compound; system; method; remark; stable charge state at the VBM of GaN [e]; q(EF = E_CBM), GaN [e]
a Ga vacancy near the interface of Al2O3 on GaN(0001); 0.8 Å into the GaN from interface 1, the Ga face, (0001), of GaN against Al2O3, at a site bonded to 3 N + 1 O; DFT-r2SCAN; "one site in one model; shallow levels aren't counted; the defect moves or rebonds away from this site; includes a wider rearrangement of the stack"; 3; -3
O vacancy near the interface of SiO2 on the polar faces of GaN; a-SiO2/GaN(0001) Ga-face, interface 1, 1.2 Å into the a-SiO2, site bonded to 1 Ga and 1 Si; DFT-r2SCAN; "one site in one model; shallow levels aren't counted"; 2; 0.00